First-principles data

compound	symmetry	method	result
orthorhombic Ru3V5	Cmmm	r²SCAN	Drude plasma frequency 4.33 eV; RMS Fermi velocity 3.84 ×10⁵ m/s; ρ0λ product 11.4 ×10⁻¹⁶ Ω m²; minimum plasma frequency 3.92 eV; largest intraband plasma frequency 4.53 eV; resistivity–mean free path product along the best axis 10.1 ×10⁻¹⁶ Ω m²
Sr2Pd2In	Fdd2	r²SCAN	Drude plasma frequency 2.17 eV; RMS Fermi velocity 2.73 ×10⁵ m/s; ρ0λ product 34.4 ×10⁻¹⁶ Ω m²; minimum plasma frequency 1.64 eV; largest intraband plasma frequency 2.57 eV; resistivity–mean free path product along the best axis 28.6 ×10⁻¹⁶ Ω m²
Ac4AlTe3	Pm-3m	r²SCAN+rVV10	Drude plasma frequency 2.78 eV; RMS Fermi velocity 6.53 ×10⁵ m/s; ρ0λ product 43.0 ×10⁻¹⁶ Ω m²
tetragonal Zn2Rh4VHf	P4/mmm	r²SCAN	Drude plasma frequency 2.51 eV; RMS Fermi velocity 2.95 ×10⁵ m/s; ρ0λ product 26.2 ×10⁻¹⁶ Ω m²; minimum plasma frequency 2.38 eV; largest intraband plasma frequency 2.76 eV; resistivity–mean free path product along the best axis 23.0 ×10⁻¹⁶ Ω m²